Calculated properties

Within LDA, ScVTa2O8 [P2] is found to have a density of electronic states g(E) within roughly 0.4 eV on either side of the Fermi level of 0.313 states/eV per atom, a degree of spin polarisation around EF of 99.94 % and a highest spin moment of any atom of 1.701 Bohr magnetons.